Calculated properties

PBE gives HfTi2Si3 (space group Cmmm) a density of states within about 0.2 eV of the Fermi level of 0.518 states/eV per atom.
revPBE predicts that TaOsAgZn (space group P4mm) (under an applied pressure of 8 GPa) has a density of states within about 0.2 eV of the Fermi level of 0.500 states/eV per atom and a mean Fermi velocity of 4.013 10⁵ m/s.
PBEsol predicts that Pt2ZnSn (space group F-43m) (at 12 GPa) has a density of states within about 0.2 eV of the Fermi level of 0.441 states/eV per atom and a mean Fermi velocity of 7.626 10⁵ m/s.
r2SCAN predicts that Li2AgSb (space group Fm-3m) has a density of states within about 0.2 eV of the Fermi level of 0.258 states/eV per atom and a mean Fermi velocity of 5.911 10⁵ m/s.
r2SCAN predicts that HfZrN2 (space group P4/mmm) has a density of states within about 0.2 eV of the Fermi level of 0.301 states/eV per atom.
PBE gives PtPdNi2Si4 (space group Pm) (+1.2% biaxial strain in the (001) plane) a density of states within about 0.2 eV of the Fermi level of 0.263 states/eV per atom, an energy relative to the unstrained cell of 2.879 meV/atom and a mean in-plane stress, positive in tension of 2.915 GPa.
LDA predicts that TiS2 (space group P-3m1) has a density of states within about 0.2 eV of the Fermi level of 0.207 states/eV per atom and a mean Fermi velocity of 3.566 10⁵ m/s.
WC predicts that PtPd5Si3 (space group Amm2) has a density of states within about 0.2 eV of the Fermi level of 0.192 states/eV per atom.